Sr₅MgN₂Sb₂ (space group I4/mmm, no. 139) | PET-OMat-S+D3(BJ) (machine-learned potential) | volume: 25.3 Å³ per atom